rev-vdW-DF2//r²SCAN+rVV10 gives CF₂ adsorbed on the clean adatom–rest-atom reconstructed Si(111)-(2×2) surface (coverage 0.65 per nm², reacted: split into CF (on Si) and F (on Si), 1 C-F bond opened) (remark: the same calculation in r2SCAN+rVV10 missed its lab check; other products may be lower) an energy of reactive adsorption from the gas phase, negative for exothermic adsorption of -3.73 eV.
G0W0@ωB97X-D3(BJ)//ωB97X-D3(BJ) predicts that gaseous AlH2(NHMe) (name: dihydrido(methylamido)aluminium) (remark: not checked against measurements) has a vertical ionization energy from occupied level 8 (counted from the HOMO, degenerate levels as one) of 21.7 eV and a vertical ionization energy from occupied level 9 (counted from the HOMO, degenerate levels as one) of 27.0 eV.
harmonic transition-state theory on RPBE//rev-vdW-DF2 gives W(C₆H₆)₂* → W(C₆H₆)* + C₆H₆* on W(110) (remark: the path may rise further; only an estimate, as no saddle converged) a log10 of the forward rate constant in s⁻¹ at 200 °C of 3.9, a log10 of the forward rate constant in s⁻¹ at 300 °C of 5.2, a log10 of the forward rate constant in s⁻¹ at 400 °C of 6.2 and a log10 of the reactive sticking coefficient at 300 °C of -10.3.
HSE06 gives Ga on Hf's site next to N on O's site in HfZrO4 (space group Pc) (an ordered alloy, in its lowest form at each charge) (remark: its two charges lie on unlike sites or axes; not checked against measurements) a (+2/+1) thermodynamic transition level above the valence band edge of 2.02 eV, a pressure coefficient of ε(+2/+1) − E_V of 0 meV/GPa and a pressure coefficient of the (+2/+1) transition level relative to the conduction band, as depth below the CBM of 11 meV/GPa.
optB88-vdW//rev-vdW-DF2 predicts that the surface dissociation step H₂(ad) → 2 H(ad) on iridium(211) with a pre-existing hydrogen coverage of 9.1 atoms per nm² (lateral cell area: 1.09 nm²) (remark: the same calculation in rev-vdW-DF2 missed its lab check on clean surfaces' barriers; a stray imaginary mode, so a lower structure may lie near; the saddle is mainly another motion than the bond's breaking) has an activation energy (E_a) relative to the adsorbed reactant state of 0.14 eV, a reverse activation barrier from the separately adsorbed products of 0.80 eV and a transition-state energy referenced to the vapor-phase reactant of 0.05 eV.
r²SCAN+rVV10//rev-vdW-DF2 predicts that the reaction Si3H8* → SiH3SiH2SiH2* + H* on Si-terminated tetragonal MoSi2(112) precovered with 8.1 Cl per nm² (1.24 nm² cell) (remark: the same calculation in rev-vdW-DF2 missed its lab check on clean surfaces' barriers; the layer has a lower arrangement that the search missed; the surface itself rearranges; the layer rearranges into a higher form than its reference, and a lower one may exist; may include a further rebuilding of the surface; it binds differently on the clean surface) has a change in transition-state energy from the clean surface, with both energies relative to the gas of 1.30 eV.
r2SCAN gives an O atom (bonded to 1 Ga and 2 Zn; 3.24 Å from the defect) at interstitial H (charge +1; as a hydroxyl; nearest metals Zn at 2.4 Å, In at 2.5 Å, Zn at 2.5 Å, In at 2.6 Å and Zn at 2.7 Å) in amorphous indium gallium zinc oxide with an atomic ratio of In:Ga:Zn = 1:1:4 (remark: not checked against measurements; a learned potential made the glass; includes a lasting rearrangement of the glass; without the cell's charged background, about 0.2 eV higher per unit of positive charge; with the core hole its sign may differ) an O 1s binding energy shift in the initial-state approximation, relative to the O mean in the pristine film of 0.12 eV and an initial-state chemical shift of the O 1s XPS binding energy from the same atom's defect-free value of 0.00 eV.
ωB97M-V//r²SCAN+rVV10 gives the reaction HfBr3* + F* + SiBr4(g) → HfBr4* + SiFBr3(g) at a top Hf atom (originally bonded to 6 F) on amorphous HfOF₂ (A = 1.39 nm² per surface cell) (remark: not checked against measurements; a state may be metastable; one site of one small amorphous model) a reaction energy of ligand uptake of 0.03 eV.
r²SCAN+rVV10 gives one triplet O2 molecule in a-CaMgSi₂O₆ (at one cell's bottleneck, in a ring of 2 Ca, 1 Mg, 3 Si and 6 O atoms, centred 1.74 Å from the nearest atom of the undisturbed glass, closest contact O to O 2.30 Å, at the transition state) (remark: a learned potential made the glass; bonds of the glass change; the search can miss sites where the gas takes an electron or reacts; a lower path may be missing) a net charge of the molecule from Bader analysis of -0.24 e, a fraction of the free-molecule spin retained on the molecule of 0.88, a bond distance within the molecule of 1.244 Å, a largest atomic displacement u_max (glass atoms only) of 1.33 Å and a glass strain energy of 2.02 eV.
HSE06-D3(BJ)//r²SCAN+rVV10 gives the reaction CH3* + H* → CH4(g) (recombinative desorption) at two neighbouring top atoms (C-CH3 and C-H) on otherwise H-covered diamond(111) (0.88 nm² cell) (remark: r2SCAN+rVV10 missed its lab check on barriers; a spin crossing wasn't calculated) a reaction barrier of 3.89 eV.
r2SCAN gives the C-for-Si substitution in the near-interface region of the SiO₂/4H-SiC(11-20) stack (2.1 Å into the amorphous SiO2 from interface 2, at a site bonded to 4 O, Fermi level at the VBM of 4H-SiC, against graphite and Si) (remark: one site in one model; not checked against measurements) a defect formation energy in charge state +1 of 6.79 eV and a defect formation energy in charge state 0 of 7.49 eV.
rev-vdW-DF2 gives Si₂H₆ on the Si-terminated (111) surface of NiSi₂ precovered with 15.6 Ni/nm² (lateral cell area: 1.15 nm²) (remark: this method missed its lab check on clean surfaces; the surface itself rearranges; an adsorbate has partly split) a surface binding energy of the adsorbate, E_b (negative if bound) of -2.71 eV.
RPBE predicts that a lone N ad-atom on Ni(100) (remark: the same calculation in r2SCAN+rVV10 missed its lab check on barriers) has an adatom migration barrier for hopping in the most favourable direction of 1.370 eV.
DD-PBE0 on HSE06 geometries gives a Ni substitutional on Si in 3C-silicon carbide (3C polytype, charge +1, spin 1/2, about C3v symmetry, nucleus: Si with 4 C at 1.88 to 1.89 Å, 3.07 Å from the atom with the most spin, mean of 3 alike) (remark: the isotropic part lacks core polarization) an isotropic hyperfine constant a(²⁹Si) of 12.1 MHz and an axial component b of the ²⁹Si hyperfine tensor (A∥ = a + 2b) of 0.13 MHz.
HSE06 ΔSCF on r²SCAN+rVV10 geometries predicts that a C atom (in C2H5Zn; bonded to 3 H and C) of reacted ZnEt2 (split into C2H6OZn (with OH from the slab, on O) and C2H5 (on Ge)) on germanium (100) surface (2×1) whose dimers each carry one hydrogen atom and one OH group, with all the groups on the same side of the row (surface coverage 0.78 nm⁻²) (remark: not checked against measurements; other products may be lower) has a C 1s core-level shift (CLS) relative to C bonded to 3 H and C in gas-phase ZnEt2 of -1.31 eV.
LAK on r²SCAN geometries gives an O atom (bonded to 1 In and 3 Zn; 2.05 Å from the defect) at an O vacancy (charge +2; the missing O was bonded to 5 Zn; nearest metals Zn at 2.0 Å, Zn at 2.1 Å, Zn at 2.1 Å, Zn at 2.5 Å and Zn at 2.5 Å) in amorphous In-Zn-O with In:Zn = 1:2 (remark: such values missed their lab check; a learned potential made the glass; includes a lasting rearrangement of the glass) an oxygen-17 quadrupolar coupling C_Q of -2.87 MHz.